DFT results

tetragonal Ti2MoZn intermetallic (P4/mmm) | r2SCAN | volume-normalized absorption cross section of a small nanosphere in water (400–700 nm) 9.8 μm²/μm³ | volume-normalized absorption cross section of a small nanosphere in water (700–1350 nm) 4.5 μm²/μm³